Computed values

Q: What does B3PW91 give for CdTiN2 (space group Pna21)?
A: The calculated energy gap is 3.45 eV.

Task: estimate the optB88-vdW result for orthorhombic Au3Ga (space group Pnma).
Answer: calculated energy gap 0.00 eV